Calculated properties

Within LC-ωPBE-D3(BJ)/SMD//B3LYP-D4, the breaking of the silicon-silicon bond in SiH2(OH)-SiH(SiH3)2 (a molecular model of silicon) by the HF2⁻ ion in water (3 further explicit waters, etchant at 1 mol/L, associative path) (remark: this method missed its lab check) is found to have a Gibbs free energy of the reactant complex relative to the separated reactants at 25 °C of 22.0 kJ mol⁻¹, a Gibbs energy of activation Δ‡G for TS1 measured from the isolated reactants (formation of the Si-F bond, 25 °C) of 57.5 kJ mol⁻¹, a free energy of intermediate 1 (adduct) at 25 °C with respect to the separated reactants of 33.6 kJ mol⁻¹, a relative Gibbs energy of TS2 (Si-Si cleavage, 25 °C, separated reactants = 0) of 66.4 kJ mol⁻¹, a Gibbs energy of the 2nd intermediate with respect to the infinitely separated reactants at 25 °C (bond ruptured, new group attached to the centre) of 57.2 kJ mol⁻¹ and a free energy of the H-transfer transition state TS3 relative to the isolated reactants at 25 °C of 57.8 kJ mol⁻¹.
Within PBEsol on HSE06 geometries, a pair made of Al substituting for Ga and the F interstitial in Ga1 In1 O4 Zn1 (P2/m) (Ga and Zn ordered in rows, charge 0, spin 1/2, about C1 symmetry, nucleus: Ga with 5 O at 1.87 to 2.14 Å, 3.44 Å from the atom with the most spin) is found to have a ⁶⁹Ga quadrupole coupling constant of 5.40 MHz and a Voronoi atomic spin population ρ of 0.000 electrons.
SiF3I* → SiF3* + I* on the Si-terminated TaSi2(10-12) surface was studied in harmonic transition-state theory on optB88-vdW//rev-vdW-DF2 (remark: the same calculation in rev-vdW-DF2 missed its lab check on barriers), where its log10 of the rate constant of the forward reaction in s⁻¹ at 200 °C equals 9.5, its log10 of the rate constant of the forward reaction in s⁻¹ at 300 °C equals 10.0, its log10 of the rate constant of the forward reaction in s⁻¹ at 400 °C equals 10.4 and its log10 γ at 300 °C, γ = reaction probability per gas-surface collision equals -2.7.
the gas-phase reaction Bi(NHMe)3 → BiH(NHMe)2 + HN=CH2 was studied in r2SCAN-D4//PBE0-D3(BJ) (remark: not checked against measurements), where its enthalpy of reaction at 298 K equals 113.5 kJ mol⁻¹.
Within harmonic transition-state theory on r2SCAN+rVV10//rev-vdW-DF2, the reaction Mo(CH2CCH2)Cp(CO)2* → MoCp(CO)2* + CH2CCH2* on Mo(321) (remark: the same calculation in rev-vdW-DF2 missed its lab check on barriers; the barrier may be too low, as DFT didn't follow the whole path) is found to have a log10 of the rate constant of the forward reaction in s⁻¹ at 200 °C of 2.1, a log10 of the rate constant of the forward reaction in s⁻¹ at 300 °C of 4.2, a log10 of the rate constant of the forward reaction in s⁻¹ at 400 °C of 5.6 and a log10 of the reverse rate constant in s⁻¹ at 300 °C, per site at unit coverages of -4.0.
Within rev-vdW-DF2//r2SCAN+rVV10, the etch step (*N)SiF3 + H(g) → *NH + SiF3(g) (H• breaking the last Si-N back bond, from the N side; once the site has reacted with 2 HF) on amorphous Si3N4 surface with 4.3 F/nm² and 4.3 NH/nm² (at a site with one Si that starts bonded to F at 1.57, F at 1.58, F at 1.58 and N at 1.67 Å, whose 1.67 Å bond breaks, 1.16 nm² cell) (remark: not checked against measurements; one patch of a glass that a learned potential made; one site of one small amorphous model; the surface is metastable, as it has a lower form) is found to have a reactant adsorption energy (negative if bound) of -0.09 eV.
Ga-Ta co-doped Pbcn HfO2 (12.5 cat.% Ga, 12.5 cat.% Ta) (stress-free, one quasi-random Hf24Ga4Ta4O64 cell) was studied in LDA (remark: not checked against measurements), where its smallest pseudocubic lattice constant equals 4.828 Å, its intermediate-length cell edge in the pseudocubic setting equals 5.082 Å and its longest pseudocubic lattice constant equals 5.600 Å.
An In atom (bonded to 5 O; 2.83 Å from the defect) at interstitial H (charge -1; as H on metal; nearest metals Zn at 1.7 Å, Zn at 1.8 Å, In at 2.8 Å, Zn at 2.9 Å and Zn at 3.1 Å) in amorphous In-Zn oxide (In:Zn = 1:1) was studied in LAK on r2SCAN geometries (remark: such values missed their lab check, which had only other elements; a learned potential made the glass; usually not the lowest form at this charge; the sign means little, as η is near 1), where its ¹¹⁵In NQCC (C_Q) equals -169 MHz.
Within HSE06 on r2SCAN geometries, an O atom (bonded to 2 In and 2 Ga; 2.60 Å from the defect) at an O vacancy (charge 0; the missing O was bonded to 2 Ga and 1 Zn; nearest metals Zn at 1.5 Å, Ga at 1.6 Å, Ga at 2.3 Å, Ga at 2.5 Å and Ga at 3.4 Å) in a-In–Ga–Zn–O with cation ratio In:Ga:Zn = 2:1:1 (remark: such values missed their lab check; a learned potential made the glass) is found to have a NQCC C_Q for ¹⁷O of -2.16 MHz.
the gas-phase reaction NCl → N + Cl was studied in a collision-limit estimate on r2SCAN-D4//PBE0-D3(BJ) (remark: not checked against measurements), where its log₁₀ of the upper-bound high-pressure-limit rate coefficient in s⁻¹ at 200 °C equals -17.5, its log₁₀ of the upper-bound high-pressure-limit rate coefficient in s⁻¹ at 300 °C equals -11.8 and its log₁₀ of the upper-bound high-pressure-limit rate coefficient in s⁻¹ at 400 °C equals -7.8.
rutile TiO2 with 2 Al for Ti and 1 O vacancy in 12 formula units (one quasi-random cell, stress-free, space group P1, the ideal rutile cell's axes a ≤ b, single domain at 0 K and fixed strain) was studied in r2SCAN+rVV10 with PBEsol's Born charges and ε∞ (remark: this method missed its lab check; the cell is polar, so this may be a frozen ferroelectric's response; undoped rutile TiO2 comes out much too soft), where its large-signal ε_r (E ∥ c, ±1 MV/cm) equals 125, its P(1 MV/cm) − P(0) along c in the stiffer sense equals 10.71 μC/cm2, its stored energy density at 1 MV/cm along c (stiffer field polarity) equals 5.10 J/cm³, its induced polarization at 1 MV/cm in the softer direction along the c axis equals 11.33 μC/cm2 and its energy storage density at 1 MV/cm in the softer direction along the c axis equals 5.43 J/cm³.
Within RPBE//rev-vdW-DF2, the reaction H2* → 2 H* on Al/Sc-terminated Al3Sc(111) (remark: not checked against measurements) is found to have a surface reaction energy ΔE, each adsorbate in its own cell of -0.52 eV.